DFT results

1. GaN(10-10), with one OH on each top Ga and one H on each top N, after replacing 6.1 OH per nm² by Br, 0.99 nm² cell: HSE06//r2SCAN+rVV10 valence band edge of the top half of the slab, referenced to the vacuum level -6.76 eV, lowest unoccupied eigenvalue of the upper half of the slab, aligned to the vacuum level -4.29 eV